Relaxed structures from a DFT study of N on O's site near the interface of amorphous HfO2 on amorphous InGaZn4O7

They can include metastable forms and reference structures, such as a clean host or a free molecule. Learned potentials proposed many of the starting structures, and made any amorphous part.

A periodic cell (Ga11Hf40In11NO156Zn44, charge +1, net moment 2 μB), relaxed in r2SCAN:
263
Lattice="11 0 0 0 11 0 0 0 26.5684" pbc="T T T"
O 4.425 8.628 0.078
O 2.973 6.491 0.649
O 10.96 7.117 0.559
In 1.422 2.547 0.856
O 6.785 8.992 0.9
O 9.725 9.491 0.886
Zn 0.124 10.813 1.038
Zn 7.348 7.135 1.123
O 1.904 10.022 1.239
O 6.184 5.573 1.317
Zn 5.92 1.816 1.444
Zn 2.878 8.404 1.368
O 5.173 0.019 1.476
O 1.315 4.511 1.489
In 8.011 10.518 1.596
Zn 4.412 5.99 1.945
O 10.825 1.585 2.016
Zn 3.318 0.097 2.096
Zn 10.178 7.921 2.2
O 7.768 1.462 2.297
O 2.589 1.869 2.482
O 5.321 3.296 2.51
Zn 5.555 9.204 2.475
O 8.86 4.134 2.681
Zn 6.888 4.376 2.713
Ga 9.271 2.374 2.782
O 8.414 7.276 2.787
O 4.272 7.841 2.769
Zn 1.461 5.213 3.244
O 3.448 5.48 3.633
O 0.095 6.525 3.634
O 7.054 9.982 3.57
Zn 0.957 1.867 3.73
In 3.7 3.236 3.744
O 10.281 9.181 3.897
O 3.977 10.574 3.944
In 9.017 5.726 4.125
Zn 5.767 0.245 4.376
O 1.697 3.56 4.449
O 9.942 1.872 4.504
Ga 3.715 7.173 4.463
O 2.218 8.36 4.528
Zn 8.217 8.714 4.461
O 7.038 4.903 4.618
Zn 10.148 10.931 4.725
Ga 0.424 7.944 4.792
O 5.005 2.084 5.009
O 1.271 0.32 5.085
Ga 2.736 10.053 5.146
Zn 6.338 3.384 5.501
O 8.254 7.212 5.67
O 5.05 7.426 5.674
O 9.977 4.926 5.848
Zn 0.957 4.668 5.947
Zn 9.518 3.042 6.105
Zn 6.503 6.166 6.108
O 8.883 10.412 6.103
O 5.997 10.869 6.357
O 2.205 6.048 6.456
N 0.039 7.932 6.612
Ga 1.165 1.345 6.657
O 7.73 2.429 6.729
Zn 4.649 1.307 6.755
Zn 5.336 9.014 6.759
Ga 7.669 0.511 6.937
O 0.403 2.971 6.939
O 5.321 4.54 6.884
O 3.334 9.594 6.851
In 9.458 6.554 7.337
O 2.836 1.182 7.417
Zn 10.191 9.553 7.353
Zn 3.664 5.275 7.497
O 0.121 0.267 7.731
Zn 1.815 7.517 7.699
O 7.614 5.535 7.965
O 6.313 8.339 8.341
In 6.562 3.666 8.425
Ga 2.66 10.449 8.446
O 5.226 2.026 8.486
O 7.683 0.281 8.748
Zn 0.638 3.873 8.732
O 10.68 5.552 8.757
O 9.356 8.415 8.792
O 2.594 4.13 8.915
O 3.443 6.894 8.868
O 1.489 9.035 8.864
Zn 3.306 2.341 9.204
Zn 4.605 8.348 9.446
Ga 0.234 0.919 9.459
Zn 5.732 0.557 9.619
In 6.736 6.47 9.61
O 4.194 10.249 9.581
O 2.036 0.737 9.831
O 10.675 2.591 9.832
In 7.678 9.356 9.812
O 5.344 4.899 10.023
In 10.909 8.938 10.322
Zn 8.264 1.358 10.427
O 7.363 3.124 10.406
O 10.093 10.881 10.401
In 3.287 5.492 10.465
Ga 10.271 5.905 10.486
O 8.419 6.118 10.891
O 6.034 8 10.854
O 4.072 2.089 11.03
O 0.527 7.112 11.076
O 6.887 10.998 11.096
Zn 5.571 3.348 11.358
O 8.914 8.876 11.525
In 3.323 10.973 11.519
Zn 8.404 4.264 11.649
O 10.406 4.548 11.747
Zn 10.769 2.627 11.789
O 1.575 9.789 11.926
O 2.279 4.581 12.09
O 3.704 6.879 12.105
Zn 2.058 7.95 12.165
O 9.076 1.605 12.297
Zn 9.4 10.634 12.258
Zn 2.751 2.657 12.405
Zn 8.29 7.383 12.557
Ga 5.159 7.943 12.572
O 4.7 9.733 12.588
Zn 6.37 10.776 12.943
O 1.02 1.822 12.987
Zn 0.57 5.442 13.076
O 5.141 4.005 13.158
O 6.533 7.018 13.422
O 3.717 0.945 13.45
O 8.176 4.106 13.577
Zn 3.489 5.126 13.606
Zn 1.044 10.868 13.687
O 6.543 1.608 13.787
O 1.385 7.119 13.778
Ga 8.269 2.274 13.868
O 9.544 6.667 13.885
O 10.208 9.98 13.884
Zn 6.473 5.076 13.989
Zn 10.742 8.127 14.315
O 7.153 9.582 14.285
O 2.961 3.21 14.411
O 10.941 4.273 14.648
Zn 4.074 10.264 14.596
Hf 4.81 2.232 14.676
O 4.511 8.212 14.731
O 2.18 9.735 14.885
Hf 1.144 2.697 14.995
O 9.317 1.529 15.185
Hf 9.285 5.26 15.341
O 3.117 5.763 15.427
Hf 2.574 7.719 15.414
Hf 8.735 10.327 15.367
Hf 6.501 7.84 15.522
O 0.975 0.867 15.623
O 7.266 5.893 15.617
O 4.758 0.685 16.02
O 5.133 3.772 16.03
O 8.463 8.346 16.113
O 8.212 3.764 16.247
O 0.637 7.959 16.152
O 7.527 0.469 16.536
O 10.231 10.013 16.633
O 1.853 3.311 16.827
Hf 1.301 10.274 16.863
O 5.378 6.553 17.021
O 5.869 9.094 17.01
Hf 3.41 4.63 17.095
O 9.819 6.024 17.131
Hf 8.744 2.058 17.216
O 2.891 8.76 17.196
Hf 6.611 4.714 17.375
Hf 10.082 8.034 17.447
Hf 5.843 0.057 17.655
O 1.951 0.674 18.101
O 10.268 3.51 18.072
Hf 4.463 7.916 18.187
O 10.16 1.031 18.312
O 7.253 2.852 18.328
O 2.973 6.2 18.31
Hf 0.924 2.288 18.521
O 4.896 4.249 18.497
O 0.317 9.383 18.647
O 7.7 5.819 18.77
O 8.755 8.644 18.925
O 7.506 0.267 18.998
O 4.731 9.866 18.973
O 5.096 1.476 19.212
Hf 9.59 5.09 19.188
O 2.324 3.766 19.256
O 0.3 6.825 19.342
Hf 9.37 10.586 19.568
O 5.639 7.392 19.818
Hf 4.193 3.208 20.081
Hf 1.868 5.655 20.073
Hf 7.219 1.966 20.281
Hf 7.67 7.621 20.264
O 8.654 3.616 20.384
Hf 1.076 8.742 20.355
O 0.642 1.972 20.535
O 2.777 7.56 20.595
O 2.408 10.277 20.593
Hf 4.367 10.949 20.565
O 10.962 4.649 20.743
O 8.982 1.102 20.856
O 8.99 6.364 20.977
O 5.914 3.385 21.108
O 10.896 10.325 21.06
O 3.346 1.643 21.208
O 3.616 5.015 21.179
O 8.367 9.495 21.294
O 6.184 0.501 21.426
Hf 10.02 2.718 21.569
Hf 4.705 7.353 21.647
Hf 1.591 0.685 21.849
O 4.743 9.413 21.888
O 6.735 7.938 22.133
O 10.984 7.973 22.063
O 1.429 5.935 22.311
Hf 10.268 5.876 22.469
O 5.773 5.859 22.644
O 7.901 2.532 22.714
Hf 6.658 9.989 22.653
Hf 6.545 4.038 22.945
Hf 9.928 9.827 22.855
O 10.857 1.156 22.965
O 1.81 3.27 23.005
Hf 3.013 4.716 23.135
O 1.623 9.731 23.063
O 10.357 3.925 23.202
O 3.584 7.255 23.353
O 8.294 5.408 23.516
Hf 1.559 7.711 23.467
O 4.655 3.476 23.626
O 8.317 10.847 23.565
O 2.363 0.986 23.814
O 8.879 8.208 23.759
Hf 7.134 7.066 24.086
O 5.758 0.627 24.238
Hf 0.595 2.469 24.481
O 10.992 6.704 24.489
O 6.117 8.894 24.472
Hf 7.769 1.451 24.638
Hf 4.049 1.864 24.793
O 10.774 9.669 24.775
Zn 9.161 4.102 24.862
O 2.495 5.653 24.872
O 7.16 3.523 25.011
O 9.543 2.155 25.117
Hf 1.848 10.419 25.085
O 5.622 6.108 25.244
O 2.156 8.385 25.295
Hf 3.931 7.151 25.459
O 2.473 2.878 25.646
O 3.706 0.039 25.744
Hf 9.861 8.082 25.657
O 0.04 4.086 25.75
O 8.181 7.014 25.917
O 0.789 0.914 26.036
Hf 5.602 10.186 26.029
O 7.338 0.365 26.307
O 5.223 2.64 26.343
Zn 5.95 4.455 26.279
Hf 1.115 5.658 26.407

A periodic cell (Ga11Hf40In11NO156Zn44, charge +3), relaxed in r2SCAN:
263
Lattice="11 0 0 0 11 0 0 0 26.5684" pbc="T T T"
O 4.396 8.613 0.144
O 10.967 7.086 0.529
O 2.95 6.489 0.642
In 1.497 2.463 0.835
O 6.815 8.975 0.856
O 9.746 9.471 0.877
Zn 7.317 7.095 1.045
Zn 0.208 10.742 1.049
O 6.178 5.532 1.288
Zn 2.811 8.368 1.328
Zn 5.908 1.771 1.371
O 1.348 4.434 1.461
In 8.026 10.525 1.517
O 5.141 10.964 1.545
O 1.815 9.892 1.75
Zn 4.414 5.985 1.876
O 10.869 1.549 2.006
Zn 10.16 7.883 2.11
Zn 3.328 0.006 2.235
O 7.794 1.42 2.312
Zn 5.574 9.157 2.401
O 2.614 1.81 2.512
O 5.412 3.206 2.569
Zn 6.918 4.348 2.643
Ga 9.307 2.335 2.722
O 8.878 4.097 2.691
O 8.431 7.22 2.752
O 4.326 7.797 2.827
Zn 1.504 5.124 3.201
O 3.483 5.417 3.586
O 0.13 6.448 3.619
O 7.078 9.94 3.555
Zn 0.971 1.823 3.718
In 3.743 3.179 3.704
O 10.254 9.116 3.963
In 9.014 5.681 4.101
O 4.021 10.522 4.104
Zn 5.833 0.225 4.327
Zn 8.172 8.574 4.298
Ga 3.748 7.081 4.429
O 9.97 1.852 4.464
O 1.73 3.494 4.472
O 7.019 4.943 4.59
Ga 0.474 7.911 4.651
Zn 10.146 10.906 4.678
O 2.266 8.281 4.763
O 5.07 2.01 4.981
O 1.258 0.239 5.16
Ga 2.747 10.029 5.239
Zn 6.379 3.351 5.361
O 8.173 7.22 5.67
Zn 0.913 4.6 5.892
O 9.965 4.917 5.853
O 4.834 7.39 5.93
Zn 9.508 2.999 6.027
Zn 6.42 6.121 6.095
O 9.065 10.674 6.232
O 2.337 5.856 6.309
O 6.075 10.857 6.399
N 0.06 7.622 6.601
Ga 1.176 1.258 6.703
Zn 4.754 1.357 6.748
O 7.717 2.496 6.739
O 5.306 4.377 6.793
Zn 5.538 9.037 6.795
Ga 7.672 0.62 6.985
O 0.314 2.82 6.955
O 3.263 9.559 7.03
Zn 3.539 4.724 7.239
Zn 3.004 7.485 7.215
O 2.912 1.308 7.376
In 9.258 6.515 7.372
O 0.872 7.984 7.429
O 7.426 5.61 7.943
Zn 9.777 10.052 7.881
O 0.649 10.938 8.01
In 6.568 3.676 8.397
O 6.33 8.403 8.443
Ga 2.786 10.732 8.449
O 5.308 1.982 8.504
O 8.166 0.227 8.726
Zn 0.531 3.785 8.698
O 10.426 5.358 8.695
O 2.516 4.11 8.827
O 9.389 8.423 8.836
O 3.442 7.149 9.06
Zn 3.408 2.462 9.281
O 4.178 10.355 9.637
Ga 0.378 0.878 9.667
In 6.643 6.486 9.679
Zn 4.647 8.501 9.662
O 2.176 0.911 9.946
O 10.623 2.496 9.858
O 5.284 4.888 9.944
In 7.597 9.396 9.903
Zn 5.546 0.827 10.034
Zn 8.357 1.455 10.346
O 7.383 3.18 10.365
In 3.244 5.522 10.365
Ga 10.2 5.79 10.427
In 10.743 8.803 10.546
O 10.21 10.806 10.495
O 8.376 6.124 10.888
O 0.523 6.958 10.926
O 4.259 2.108 11.031
O 6.071 8.028 10.968
O 6.944 0.075 11.079
O 1.662 9.511 11.347
Zn 5.632 3.492 11.389
O 8.842 8.888 11.59
In 3.213 10.906 11.629
Zn 8.351 4.285 11.711
O 10.362 4.525 11.76
Zn 10.762 2.647 11.863
O 2.318 4.516 11.947
Zn 2.114 7.802 12
O 3.775 6.803 12.124
O 9.047 1.652 12.283
Zn 9.293 10.701 12.29
Zn 2.802 2.65 12.403
O 4.72 9.766 12.539
Zn 8.223 7.359 12.607
Ga 5.124 7.96 12.72
O 1.032 1.823 13.013
Zn 6.36 10.801 12.97
Zn 0.377 5.568 13.108
O 5.145 4.037 13.152
O 3.678 0.965 13.428
Zn 3.469 5.176 13.497
O 6.513 6.994 13.5
O 8.137 4.122 13.61
O 1.361 7.204 13.652
O 6.525 1.624 13.775
O 10.199 10.009 13.838
Ga 8.252 2.291 13.898
O 9.575 6.661 13.853
Zn 0.847 0.085 13.988
Zn 6.421 5.05 14.133
Zn 10.725 8.173 14.342
O 7.194 9.589 14.257
O 2.983 3.264 14.375
Hf 4.814 2.282 14.676
O 10.924 4.324 14.65
O 4.505 8.3 14.677
Zn 4.032 10.32 14.661
O 2.088 9.812 14.836
Hf 1.192 2.838 15.054
O 9.305 1.493 15.169
O 3.111 5.836 15.327
Hf 2.515 7.77 15.347
Hf 9.269 5.295 15.401
Hf 8.742 10.307 15.406
Hf 6.513 7.856 15.569
O 7.284 5.92 15.691
O 0.978 1.029 15.756
O 4.745 0.725 16.003
O 5.185 3.836 15.955
O 0.627 7.744 16.098
O 8.476 8.341 16.128
O 8.226 3.752 16.221
O 10.362 9.933 16.523
O 7.541 0.444 16.557
O 1.894 3.465 16.837
O 5.291 6.571 16.975
O 5.861 9.117 17.013
Hf 1.365 10.366 16.968
Hf 3.449 4.797 17.056
O 2.887 8.842 17.107
Hf 8.755 2.062 17.224
O 9.784 6.018 17.188
Hf 6.62 4.695 17.409
Hf 10.171 8.02 17.493
Hf 5.83 0.098 17.678
O 10.233 3.502 18.074
O 2.016 0.781 18.15
Hf 4.428 7.954 18.178
O 10.171 0.983 18.261
O 7.246 2.857 18.314
O 2.953 6.289 18.305
Hf 0.915 2.368 18.535
O 4.867 4.266 18.451
O 0.411 9.393 18.615
O 7.639 5.824 18.759
O 8.784 8.674 18.908
O 4.675 9.915 18.937
O 7.461 0.284 19.014
O 5.088 1.512 19.203
Hf 9.529 5.12 19.21
O 2.264 3.825 19.3
O 0.263 6.868 19.302
Hf 9.327 10.62 19.576
O 5.606 7.45 19.8
Hf 4.157 3.249 20.069
Hf 1.804 5.688 20.11
Hf 7.169 1.99 20.319
Hf 7.64 7.707 20.272
O 8.613 3.646 20.381
Hf 1.06 8.788 20.398
O 0.577 2.012 20.508
O 2.726 7.588 20.624
O 2.369 10.336 20.557
Hf 4.325 10.987 20.55
O 10.907 4.694 20.749
O 8.951 1.132 20.84
O 8.952 6.418 20.927
O 10.843 10.348 21.038
O 5.87 3.429 21.094
O 3.307 1.694 21.16
O 3.58 5.046 21.184
O 8.312 9.524 21.275
O 6.129 0.53 21.435
Hf 9.968 2.748 21.579
Hf 4.668 7.358 21.647
Hf 1.554 0.746 21.816
O 4.687 9.438 21.859
O 6.685 7.974 22.142
O 10.93 7.974 22.059
O 1.391 5.936 22.306
Hf 10.184 5.903 22.471
O 7.838 2.525 22.661
O 5.723 5.88 22.655
Hf 6.554 10.029 22.696
Hf 9.856 9.859 22.834
O 10.819 1.149 22.947
O 1.712 3.253 22.941
Hf 6.52 4.063 22.957
O 1.61 9.709 22.961
Hf 2.943 4.673 23.125
O 10.282 3.938 23.217
O 3.555 7.301 23.349
O 8.253 5.472 23.421
Hf 1.524 7.704 23.449
O 4.606 3.472 23.62
O 8.249 10.86 23.565
O 2.369 0.992 23.746
O 8.825 8.239 23.761
Hf 7.09 7.063 24.069
O 5.692 0.579 24.232
Hf 0.51 2.48 24.477
O 10.957 6.7 24.468
O 6.005 8.87 24.495
Hf 7.747 1.506 24.628
O 10.764 9.658 24.716
Hf 4.04 1.875 24.832
Zn 9.109 4.143 24.905
O 2.469 5.678 24.85
Hf 1.82 10.433 24.932
O 7.16 3.565 24.959
O 9.527 2.078 25.113
O 5.59 6.112 25.258
O 2.141 8.429 25.279
Hf 3.919 7.176 25.433
O 2.362 2.908 25.565
Hf 9.851 8.066 25.608
O 3.626 0.013 25.767
O 10.951 4.098 25.75
O 8.194 6.967 25.886
Hf 5.533 10.19 26.027
O 0.825 0.838 26.057
Zn 5.879 4.383 26.231
O 7.227 0.433 26.325
O 5.058 2.605 26.377
Hf 1.098 5.602 26.385

A periodic cell (Ga11Hf40In11NO156Zn44, charge +3, net moment 2 μB), relaxed in r2SCAN:
263
Lattice="11 0 0 0 11 0 0 0 26.5684" pbc="T T T"
O 4.385 8.612 0.161
O 10.956 7.098 0.543
O 2.94 6.49 0.651
In 1.489 2.471 0.837
O 6.805 8.973 0.868
O 9.731 9.489 0.857
Zn 0.204 10.746 1.049
Zn 7.317 7.096 1.055
O 6.176 5.537 1.296
Zn 5.908 1.768 1.371
Zn 2.805 8.366 1.353
O 1.323 4.441 1.468
In 8.011 10.527 1.525
O 5.136 10.961 1.556
O 1.804 9.892 1.763
Zn 4.413 5.997 1.883
O 10.869 1.55 2.013
Zn 10.132 7.916 2.1
Zn 3.321 0.006 2.24
O 7.798 1.418 2.327
Zn 5.559 9.143 2.414
O 2.618 1.817 2.504
O 5.43 3.201 2.576
Zn 6.926 4.357 2.65
Ga 9.309 2.339 2.731
O 8.886 4.103 2.696
O 8.431 7.225 2.769
O 4.303 7.791 2.857
Zn 1.511 5.12 3.208
O 3.491 5.398 3.577
O 7.065 9.928 3.561
Zn 0.978 1.827 3.716
In 3.754 3.172 3.702
O 0.14 6.432 3.694
O 10.254 9.131 3.915
In 9.031 5.682 4.109
O 4.011 10.531 4.114
Zn 5.83 0.22 4.332
Zn 8.18 8.593 4.326
O 9.976 1.864 4.474
O 1.741 3.487 4.478
Ga 3.729 7.044 4.465
O 7.039 4.946 4.601
Ga 0.467 7.953 4.628
Zn 10.148 10.917 4.665
O 2.253 8.279 4.76
O 5.083 2.009 4.982
O 1.251 0.236 5.148
Ga 2.741 10.024 5.243
Zn 6.397 3.345 5.359
O 8.223 7.221 5.685
Zn 0.929 4.622 5.881
O 9.977 4.924 5.877
O 4.86 7.381 5.926
Zn 9.518 3.005 6.043
Zn 6.434 6.113 6.108
O 9.013 10.614 6.17
O 2.393 5.862 6.255
O 6.065 10.848 6.41
N 0.065 7.924 6.62
Ga 1.179 1.266 6.686
Zn 4.76 1.356 6.746
O 7.73 2.478 6.74
O 5.326 4.369 6.792
Zn 5.539 9.021 6.789
Ga 7.678 0.597 6.98
O 0.331 2.833 6.951
O 3.229 9.526 7.035
Zn 3.557 4.718 7.23
Zn 2.98 7.458 7.257
O 2.915 1.286 7.357
In 9.292 6.504 7.36
O 0.904 8.017 7.52
Zn 9.812 9.954 7.764
O 7.451 5.6 7.94
O 0.612 10.954 7.976
In 6.582 3.666 8.397
O 6.342 8.396 8.437
Ga 2.779 10.72 8.44
O 5.308 1.982 8.502
O 8.203 0.203 8.706
Zn 0.547 3.792 8.693
O 10.468 5.391 8.683
O 2.533 4.11 8.812
O 9.397 8.387 8.817
O 3.479 7.132 9.079
Zn 3.405 2.449 9.273
Ga 0.355 0.88 9.627
O 4.18 10.354 9.624
In 6.653 6.484 9.668
Zn 4.666 8.506 9.668
O 10.626 2.508 9.847
O 2.16 0.897 9.917
O 5.307 4.874 9.946
In 7.62 9.393 9.88
Zn 5.55 0.816 10.021
Zn 8.368 1.437 10.332
O 7.394 3.162 10.361
In 3.273 5.506 10.37
Ga 10.208 5.799 10.422
In 10.758 8.815 10.533
O 10.223 10.814 10.508
O 8.384 6.115 10.879
O 0.526 6.969 10.923
O 4.253 2.091 11.024
O 6.088 8.022 10.966
O 6.952 0.067 11.062
O 1.677 9.503 11.338
Zn 5.64 3.469 11.387
O 8.854 8.884 11.574
In 3.216 10.908 11.616
Zn 8.362 4.275 11.701
O 10.375 4.527 11.749
Zn 10.768 2.642 11.851
O 2.334 4.504 11.939
Zn 2.12 7.792 11.993
O 3.783 6.795 12.131
O 9.051 1.651 12.277
Zn 9.297 10.698 12.288
Zn 2.803 2.642 12.405
O 4.724 9.765 12.525
Zn 8.225 7.359 12.594
Ga 5.13 7.96 12.713
O 1.03 1.826 13.016
Zn 6.365 10.797 12.956
O 5.149 4.027 13.148
Zn 0.36 5.575 13.113
O 3.677 0.962 13.424
Zn 3.472 5.171 13.496
O 6.519 6.995 13.497
O 8.142 4.12 13.602
O 1.36 7.204 13.647
O 6.526 1.619 13.767
O 9.574 6.662 13.849
O 10.199 10.009 13.838
Ga 8.254 2.288 13.889
Zn 0.846 0.088 13.988
Zn 6.426 5.051 14.119
Zn 10.724 8.174 14.339
O 7.196 9.59 14.252
O 2.984 3.263 14.377
Hf 4.817 2.28 14.674
O 10.921 4.326 14.652
O 4.506 8.303 14.672
Zn 4.031 10.32 14.654
O 2.086 9.814 14.837
Hf 1.192 2.841 15.054
O 9.299 1.491 15.167
O 3.111 5.837 15.325
Hf 2.513 7.771 15.343
Hf 9.266 5.297 15.403
Hf 8.74 10.307 15.404
Hf 6.511 7.856 15.567
O 7.28 5.919 15.687
O 0.974 1.032 15.757
O 4.746 0.723 16.001
O 5.183 3.833 15.956
O 0.625 7.741 16.095
O 8.474 8.341 16.127
O 8.225 3.753 16.219
O 10.362 9.933 16.522
O 7.542 0.441 16.562
O 1.892 3.468 16.839
O 5.288 6.569 16.974
O 5.86 9.115 17.013
Hf 1.364 10.367 16.967
Hf 3.448 4.798 17.055
O 2.885 8.839 17.105
Hf 8.753 2.063 17.221
O 9.78 6.019 17.189
Hf 6.616 4.692 17.407
Hf 10.17 8.021 17.492
Hf 5.828 0.096 17.678
O 10.23 3.502 18.076
O 2.012 0.783 18.151
Hf 4.426 7.952 18.178
O 10.165 0.983 18.263
O 7.242 2.852 18.311
O 2.951 6.287 18.308
Hf 0.911 2.369 18.537
O 4.863 4.264 18.452
O 0.411 9.392 18.613
O 7.634 5.82 18.758
O 8.783 8.673 18.911
O 4.67 9.914 18.937
O 7.452 0.278 19.02
O 5.084 1.512 19.205
Hf 9.522 5.12 19.212
O 2.258 3.824 19.307
O 0.259 6.869 19.306
Hf 9.32 10.621 19.577
O 5.602 7.452 19.804
Hf 4.152 3.25 20.072
Hf 1.799 5.688 20.114
Hf 7.162 1.988 20.318
Hf 7.635 7.712 20.278
O 8.606 3.643 20.381
Hf 1.055 8.787 20.399
O 0.571 2.012 20.51
Hf 4.319 10.986 20.55
O 2.72 7.588 20.628
O 2.362 10.337 20.554
O 8.943 1.13 20.844
O 10.9 4.696 20.753
O 8.944 6.418 20.931
O 10.837 10.348 21.039
O 5.865 3.428 21.097
O 3.301 1.693 21.16
O 3.576 5.049 21.188
O 8.306 9.524 21.278
O 6.122 0.53 21.439
Hf 9.961 2.748 21.582
Hf 4.662 7.359 21.651
Hf 1.55 0.745 21.817
O 4.678 9.439 21.862
O 6.677 7.978 22.149
O 10.922 7.977 22.064
O 1.384 5.939 22.31
Hf 10.179 5.903 22.473
O 7.834 2.526 22.667
O 5.718 5.881 22.66
Hf 6.54 10.034 22.706
Hf 9.845 9.862 22.833
O 10.814 1.15 22.948
O 1.709 3.26 22.947
Hf 6.515 4.063 22.961
O 1.615 9.71 22.96
Hf 2.94 4.681 23.132
O 10.276 3.938 23.219
O 8.248 5.475 23.427
O 3.547 7.294 23.353
Hf 1.517 7.708 23.453
O 4.601 3.474 23.624
O 8.24 10.861 23.571
O 2.364 0.996 23.747
O 8.814 8.243 23.767
Hf 7.081 7.064 24.075
O 5.685 0.578 24.236
Hf 0.506 2.484 24.478
O 10.952 6.704 24.477
O 5.99 8.869 24.505
Hf 7.741 1.509 24.634
O 10.764 9.656 24.708
Hf 4.035 1.878 24.836
Zn 9.104 4.144 24.908
O 2.461 5.68 24.861
Hf 1.815 10.436 24.932
O 7.153 3.567 24.964
O 9.521 2.08 25.117
O 5.581 6.114 25.265
O 2.138 8.433 25.281
Hf 3.909 7.179 25.442
O 2.357 2.909 25.569
Hf 9.842 8.073 25.607
O 3.619 0.014 25.773
O 10.947 4.102 25.752
O 8.187 6.971 25.892
Hf 5.522 10.189 26.038
O 0.82 0.84 26.058
Zn 5.872 4.386 26.237
O 7.212 0.442 26.336
O 5.05 2.609 26.382
Hf 1.085 5.612 26.392
